- W3Mo2Ni in Amm2: DFT-r2SCAN enthalpy of formation 0.16 eV/atom
- orthorhombic potassium cyanide in Pmmn, #59: DFT (LDA) enthalpy of formation -0.24 eV/atom; vs experimental value: KCN (Fm-3m): formation enthalpy = -113 kJ/mol, or -0.39 eV/atom (298 K)
- trigonal Fe2Ga2S5 in P-3m1, #164: rVV10 (remark: not the ground state) enthalpy of formation -0.52 eV/atom
- cubic TaMn2Si in Fm-3m, #225: SevenNet-0 (machine-learned potential) enthalpy of formation -0.43 eV/atom
- monoclinic ordered Ti5Ta0.5Nb0.5 in C2/m, #12: rVV10 (remark: doubtful: it includes the strain energy of another functional's geometry) enthalpy of formation 0.08 eV/atom
- orthorhombic Sc3As2S in Immm, #71: SevenNet-l3i5 (machine-learned potential) enthalpy of formation -1.57 eV/atom
- trigonal Co7Ag5Cu2 in P3m1, #156: SevenNet-l3i5 (machine-learned potential) enthalpy of formation 0.23 eV/atom
- TiNb4C4 in I4/m: vdW-DF3-opt1 enthalpy of formation -0.74 eV/atom
- monoclinic Cu4Zn2SnPbS8 in Pm, #6: SOGGA (remark: doubtful: it includes the strain energy of another functional's geometry) enthalpy of formation -0.39 eV/atom
- hexagonal Mg4IrNiIn2 in P-6m2, #187: SevenNet-0 (machine-learned potential) enthalpy of formation -0.26 eV/atom
- tetragonal Co2Pt3Ni in P4/mmm, #123: DFT (LDA) (remark: doubtful: it includes the strain energy of another functional's geometry) enthalpy of formation -0.06 eV/atom
- NaSrRhF6 in P312: DFT-r2SCAN enthalpy of formation -2.91 eV/atom
- orthorhombic Zr2AlSi2 in Immm, #71: DFT-PBEsol enthalpy of formation -0.82 eV/atom
- orthorhombic Hf3TiIn in Cmcm, #63: DFT-r2SCAN enthalpy of formation -0.10 eV/atom
- orthorhombic BaPdZn2 in Cmcm, #63: r2SCAN+SOC (remark: doubtful: it includes the strain energy of another functional's geometry) enthalpy of formation -0.47 eV/atom
- YSc2Pd3 in P4/mmm: r2SCAN+SOC (remark: doubtful: it includes the strain energy of another functional's geometry) enthalpy of formation -0.91 eV/atom
- Pd8AgZn2 in Immm: DFT (LDA) (remark: doubtful: it includes the strain energy of another functional's geometry) enthalpy of formation -0.14 eV/atom
- triclinic Pd8CdGa3 in P1, #1: r2SCAN+D3(BJ) enthalpy of formation -0.55 eV/atom
- triclinic KNaTaNbS6 in P1, #1: DFT (LDA) (remark: doubtful: it includes the strain energy of another functional's geometry) enthalpy of formation -1.12 eV/atom
- tetragonal Sc5Ag4Zn in P4/mmm, #123: DFT-r2SCAN enthalpy of formation -0.31 eV/atom
- orthorhombic BaZnGa in Pnma, #62: DFT (LDA) (remark: doubtful: it includes the strain energy of another functional's geometry) enthalpy of formation -0.31 eV/atom
- tetragonal Hf3Zr2CN4 in I4mm, #107: DFT-PBEsol enthalpy of formation -1.72 eV/atom
- Cs2ZrCl4Br2 in C2/m: DFT-r2SCAN enthalpy of formation -2.23 eV/atom
- monoclinic AsSb4P in Cm, #8: rev-vdW-DF2 enthalpy of formation 0.08 eV/atom
- orthorhombic MgLa2 in Cmcm, #63: DFT-HSE06 (remark: doubtful: it includes the strain energy of another functional's geometry) enthalpy of formation -0.11 eV/atom
- monoclinic HfZr2SeSTe4 in Cm, #8: LAK (remark: doubtful: it includes the strain energy of another functional's geometry) enthalpy of formation -1.14 eV/atom
- FrCuO in Cmcm: DFT-HSE06 enthalpy of formation -0.93 eV/atom
- orthorhombic Mg2Y3Au2AgIn in Amm2, #38: DFT-r2SCAN enthalpy of formation -0.67 eV/atom
- hexagonal ZrZn3 in P6_3/mmc, #194: DFT-HSE06 (remark: doubtful: it includes the strain energy of another functional's geometry) enthalpy of formation -0.29 eV/atom
- monoclinic Cs2BaCd2O4 in C2/m, #12: DFT (LDA) enthalpy of formation -1.82 eV/atom
- orthorhombic Ta3NbIr5 in Imm2, #44: DFT-HSE06 enthalpy of formation -0.73 eV/atom
- tetragonal LiInMn4Rh6 in I4/mmm, #139: DFT-PBEsol enthalpy of formation -0.18 eV/atom